DFT results

As6BGa5 in Pmm2 by PET-OMAD-S (machine-learned potential) => enthalpy of formation -0.20 eV/atom
SrCaZr2O6 in P4/mmm by GGA-PBE => CBM effective mass 0.49 m_e